Simulation summary

Formula  System  Theory  Remark  E_b (positive = bound) vs. H_i at 4.8 Å depth in 4H-SiC, E_F = E_VBM of 4H-SiC [eV]  Binding energy (bound if positive) versus interstitial H at a depth of 4.8 Å in 4H-SiC, Fermi energy at mid-gap of 4H-SiC [eV]  Energy gained by moving H from an interstitial site 4.8 Å into 4H-SiC to the bound site, E_F at the conduction-band edge of 4H-SiC [eV]
undercoordinated C site (three Si neighbors, one dangling bond) to which H has been added near the boundary between Al2O3 and 4H-SiC(0001)  1.0 Å deep in 4H-SiC, interface 2, C-face (000-1) 4H-SiC/Al2O3  r2SCAN  one site in one model; a lower structure may be missing; a lower state of another sort isn't counted; the same calculation in HSE06 missed its lab check  2.90  3.92  1.43